Simulation summary

Calculations on O on N's site next to P on Si's site in β-Si3N4 (P63/m) (charge +1, spin 1/2, on the N site with 3 Si at a mean 1.73 Å, about Cs symmetry, nucleus: N with 1 P at 1.66 Å and 2 Si at 1.78 to 1.79 Å, 1.66 Å from the atom with the most spin, mean of 2 alike) with r2SCAN on HSE06 geometries (remark: this charge is never the stable one; in a test radical the isotropic part was over 25% off the all-electron value) yield an isotropic ¹⁴N hyperfine coupling a of 20.0 MHz and an axial ¹⁴N hyperfine coupling b (A∥ = a + 2b) of 5.63 MHz.